Calculated properties

| formula | space group | case | functional | remark | result |
|---|---|---|---|---|---|
| AlN with 8.33% cation-site Lu doping in the layered-hexagonal (h-BN-type) phase, layers held planar | - | +3% biaxial strain relative to the wurtzite phase's (0001) plane, one Al44Lu4N48 SQS cell | DFT-PBEsol | not checked against measurements | total energy difference with respect to the wurtzite-phase film 162.6 meV per formula unit |
| ferroelectric LiTaO3 | R3c | Ti on Li's site | DFT-r2SCAN | - | d_min(Ti–O), q = +3 1.91 Å; magnitude of the Ti displacement from its lattice site for defect charge +3 0.11 Å; d_min(Ti–O), q = +2 2.01 Å; magnitude of the Ti displacement from its lattice site for defect charge +2 0.19 Å; d_min(Ti–O), q = 0 2.07 Å; magnitude of the Ti displacement from its lattice site for defect charge 0 0.34 Å |